Calculated properties

compound  system  functional  remark  Ga 2p binding energy relative to the average for gallium in the defect-free film [eV]
InGaZnO<sub>4</sub> quenched into the amorphous state at 3 K ps⁻¹  Ga atom (with a share of the trapped electrons; neighbours O at 1.86, 1.91 and 1.93 Å; nearest metal In at 2.80 Å; 1.83 Å from the defect) at an O vacancy holding one H (charge -1; as H on metal; the missing O was bonded to 1 In, 1 Ga and 1 Zn; nearest metals In at 1.7 Å, Ga at 1.8 Å, Zn at 2.1 Å, Zn at 2.8 Å and Ga at 3.1 Å)  HSE06 ΔSCF on r2SCAN geometries  not checked against measurements; a learned potential made the glass; metals trap two of the electrons, and in HSE06 such forms are almost never as stable as charge +1; without the cell's charged background, about 0.2 eV higher per unit of positive charge  -0.34